{"compound": "K2Na3TlCl6", "space_group": "C2/m", "method": "r2SCAN+rVV10", "distance to the next valence band [eV]": 1.05}
{"compound": "Na3Ga3Te2O12", "space_group": "Ia-3d", "method": "r2SCAN meta-GGA", "distance to the next valence band [eV]": 0.00}
{"compound": "Sr2ErBiO6", "space_group": "P21/c, #14", "method": "r2SCAN meta-GGA", "distance to the next valence band [eV]": 0.00}
{"compound": "RbGa3P6O20", "space_group": "C2221, #20", "method": "r2SCAN meta-GGA", "distance to the next valence band [eV]": 0.00}
{"compound": "Tl2Cu2Zr3S8", "space_group": "C2/m, #12", "method": "r2SCAN meta-GGA", "distance to the next valence band [eV]": 0.11}
{"compound": "CsAc(SO4)2", "space_group": "P21/m, #11", "method": "r2SCAN meta-GGA", "distance to the next valence band [eV]": 0.00}
{"compound": "calcium sulfate (CaSO4)", "space_group": "Pmn21, #31", "method": "r2SCAN meta-GGA", "distance to the next valence band [eV]": 0.00}
{"compound": "BaSb2F8", "space_group": "C2/m, #12", "method": "r2SCAN+rVV10", "distance to the next valence band [eV]": 0.01}